Simulation summary

When monoclinic TaLi₅O₅ [C2/m, No. 12] is calculated with r²SCAN, the electron polaron level depth (E_CBM − ε_pol) is 1.05 eV, the self-trapping energy of the electron polaron is 0.42 eV and the electron self-trapping energy at a metal or metalloid site is 0.42 eV.
When rhombohedral MgCaO₂ [R-3m, No. 166] is calculated with r²SCAN, the density is 3.48 g/cm^3, the energy above the convex hull of competing phases is 93 meV atom⁻¹ and the cohesive energy is 5.37 eV/atom.
When orthorhombic Cu₈Hg₃Ge₄RuTe₈S₈ [Imm2, No. 44] is calculated with HSE06, the calculated VBM–CBM gap is 0.13 eV.
When rhombohedral In₂C₃N₆ [R-3c, No. 167] (gap: G0W0) is calculated with the Bethe-Salpeter equation (on r2SCAN's bands), the S1 exciton binding energy (BSE) is 0.587 eV, the splitting between the lowest singlet and the lowest bright exciton is 0.000 meV, the splitting between the lowest singlet and the first non-dark singlet is 0.000 meV, the total oscillator strength per unit volume of the lowest-energy bright exciton is 0.17 per nm³, the first bright exciton's oscillator strength in its most strongly absorbed polarisation is 0.2 per nm³ and the exciton singlet–triplet splitting is 196.6 meV.
We ran G0W0 with spin-orbit coupling on Mg2In2Te5 [P-3m1] and found that its calculated VBM–CBM gap is 1.23 eV.
When orthorhombic Zn₇Mg₄₀SrN₃₂ [Imm2, No. 44] is calculated with r2SCANh, the calculated SOC-corrected band gap is 1.88 eV, the density is 3.31 g/cm^3 and the energy above the convex hull of competing phases is 134 meV atom⁻¹.
When AlB2-type VB₂ [P6/mmm, No. 191] is calculated with PBEsol, the modulus of rigidity (G) is 257 GPa and the Young's modulus of elasticity is 599 GPa. When VB2 (P6/mmm) is measured, the Young's modulus is 510 GPa.
When monoclinic Y₃AsTe₃ [P2₁/m, No. 11] is calculated with r2SCAN+rVV10, the E_form is -1.67 eV/atom.
We ran r²SCAN on an orthorhombic RhMo₂B₂(221) slab [Pnnm, No. 58] and found that its E_surf is 2.69 J/m2.
When monoclinic CdMg₅S₆ [C2/m, No. 12] is calculated with r²SCAN, the elongation of the crystal's equilibrium form is 1, the equilibrium crystal shape (ECS) flatness is 1, the fraction of the Wulff shape covered by the predominant {hkl} family is 67 %, the Wulff-averaged surface energy is 0.466 J/m2, the formation energy of a 5-nanometer particle is -1.428 eV/atom and the sphericity of the Wulff shape is 0.81.
When trigonal Al₃₅PtN₃₆ [P3m1, No. 156] is calculated with r²SCAN, the maximum atomic magnetic moment μ_max is 0.32 Bohr magnetons.
When the V_O⁰ defect in monoclinic IrSm₂LiO₆ [P2₁/c, No. 14] (O-rich conditions) is calculated with r²SCAN, the formation energy E_f is 3.64 eV.